Simulation summary

cubic inverse perovskite Ca$_3$GeO, (110)-oriented surface, outermost layer half a plane of Ca, subsurface CaGeO, from the bulk band edges by r2SCAN (remark: The ionisation energy lies outside the usual range, so it may be wrong) -> ionization energy 1.6 eV
Cu1 F1 Sr1 Te1 (No. 129), (101)-oriented surface, outermost layer Sr, subsurface CuF, from the bulk band edges by r2SCAN -> ionization energy 2.7 eV
AgAlSeS (Cc), (11-1) surface, ending in Ag over S, from the bulk band edges by r2SCAN -> ionization energy 5.9 eV
Mg4VN4 (P-1), (001) surface, ending in half a plane of Mg over N, from the bulk band edges by r2SCAN -> ionization energy 3.3 eV
Ca(NH3)2(BH4)2 (Pbcn), (100) surface, ending in 2 H (out of 3 H) over H, HB (out of NH2B), NH (out of NH2B), H, H (out of 3 H) and Ca, from the bulk band edges by HSE06 -> ionization energy 7.9 eV
Cu1 Dy2 O14 S2 Te2 (No. 2), (011)-oriented surface, outermost layer half a plane of O, subsurface half a plane of S$_2$O$_2$, O, half a plane of O and Dy, from the bulk band edges by r2SCAN (remark: 4f levels left out) -> ionization energy 8.7 eV
Ca2 Ga1 O6 Ru1 (No. 14), (001)-oriented surface, outermost layer 2 O, subsurface GaRu, from the bulk band edges by r2SCAN -> ionization energy 6.1 eV
chalcopyrite In$_{0.5}$Ga$_{0.5}$As, (110)-oriented surface, outermost layer As, subsurface InGa, from the bulk band edges by r²SCAN+rVV10 -> ionization energy 5.1 eV
Al1 Ba1 Ga1 Te4 (No. 125), (100)-oriented surface, outermost layer 2 Te, subsurface BaGaAl, from the bulk band edges by HSE06 -> ionization energy 5.8 eV
vysotskite (PdS) (P42/m), (121) surface, ending in S over S and Pd, from the bulk band edges by r2SCAN -> ionization energy 5.9 eV
Cu3VTe3S (R3m), (10-11) surface, ending in half a plane of Cu over Te, from the bulk band edges by HSE06 -> ionization energy 4.5 eV
Ba2 S4 Si1 (No. 62), (010)-oriented surface, outermost layer half a plane of S, subsurface Ba$_2$SiS$_2$, from the bulk band edges by HSE06 -> ionization energy 6.3 eV